DFT results

At the GGA-PBEsol level, CaZnO2 (Pmmn) (under biaxial strain of -2.4% in the (001) plane) (remark: doubtful) shows a directional harmonic mean hole mass ⟨1/mh*⟩⁻¹ of 0.863 mₑ.